Within LDA on r²SCAN+rVV10 geometries, a freestanding anatase (I41/amd) TiO2 (112) slab with 6 cation layers (pristine surfaces, ε_biaxial = +2%) (remark: not checked against measurements; these methods wrongly put other TiO2 phases below rutile) is found to have an energy relative to the bulk rutile (P42/mnm) phase without strain of 322.6 meV per cation and an energy of the equally strained crystal that it was cut from relative to the bulk rutile (P42/mnm) phase without strain of -0.3 meV per cation.